Calculated properties

At the PBEsol level, a (100)-oriented In$_3$Al$_2$AsSb$_4$ surface (space group I$\bar{4}$m2) (8.9 Å film) shows an EA of 4.11 eV.
According to PBEsol, a (100)-oriented CoPS surface (space group P2$_1$/c) (10.7 Å film) has an EA of 4.78 eV.
At the HSE06 level, a neutral V vacancy in a sheet of VCdI4 (36-atom cell) shows an EA of 5.04 eV.
At the PBEsol level, a (11$\bar{2}$0)-oriented MgHg$_3$SeTe$_3$ surface (space group R3m) (9.1 Å film) shows an EA of 4.30 eV.
According to PBEsol, a (010)-oriented Ca$_2$LaTaO$_6$ surface (space group C2/m) (5.9 Å film) has an EA of 2.40 eV.
At the PBEsol level, the (100) surface of CsNaTe (space group P4/nmm) (13.1 Å film) shows an EA of 2.05 eV.
According to HSE06, the (010) surface of InGa2Al2Sb5 (space group Cm) (6.6 Å film) has an EA of 4.53 eV.
According to PBEsol, a (100)-oriented Mg$_3$MnO$_4$ surface (space group I4/mmm) (6.4 Å film) (remark: not the ground state) has an EA of 1.91 eV.
At the PBEsol level, the (100) surface of MgZnO2 (space group P4/nmm) (7.5 Å film) shows an EA of 3.91 eV.
At the r2SCAN+D4 level, a (11$\bar{2}$0)-oriented LiO surface (space group P$\bar{6}$m2) (4.7 Å film) shows an EA of 2.32 eV.
According to HISS, the (001) surface of Ca3VN3 (space group Cmcm) (7.5 Å film) has an EA of 2.52 eV.
At the PBEsol+D3(BJ) level, a 2D slab of AlAsSiS (remark: doubtful) shows an EA of 4.02 eV.
According to PBEsol, the (110) surface of Pb4SnTe5 (space group I4/mmm) (9.6 Å film) has an EA of 3.79 eV.
At the HSE03 level, the (001) surface of MgRuO4 (space group P2/c) (5.0 Å film) shows an EA of 5.67 eV.
According to HSE06, a (010)-oriented Cd$_4$HgSeTe$_4$ surface (space group Cm) (6.8 Å film) has an EA of 3.66 eV.
According to r2SCAN, a (010)-oriented SrAu$_2$SiSe$_4$ surface (space group I222) (19.3 Å film) has an EA of 3.89 eV.
At the WC level, a film, in (100) orientation, of BeCN$_2$ (about 9 Å thick (on the ordered crystal's own axes)) shows an EA of 2.12 eV.
According to rev-vdW-DF2, a (010)-oriented IrPTe surface (space group Pca2$_1$) (18.2 Å film) has an EA of 4.59 eV.
At the PBEsol level, a (100)-oriented surface of barite (BaSO$_4$) (8.8 Å film) shows an EA of 1.17 eV.
According to HSE12s, a (10$\bar{1}$0)-oriented MgZn$_2$O$_3$ surface (space group P$\bar{3}$m1) (10.4 Å film) has an EA of 4.59 eV.
At the LDA level, the (100) surface of CdHgSSe (space group Pmn21) (4.2 Å film) shows an EA of 4.27 eV.
According to LDA, a (010)-oriented BeHg$_5$Te$_6$ surface (space group Cm) (20.2 Å film) has an EA of 4.76 eV.
According to r2SCAN, a (010)-oriented Pb$_3$S$_2$Se surface (space group P2$_1$/m) (8.4 Å film) has an EA of 3.13 eV.
According to PBEsol, a (11$\bar{2}$0)-oriented LaZrSbO$_6$ surface (space group P312) (10.8 Å film) has an EA of 4.00 eV.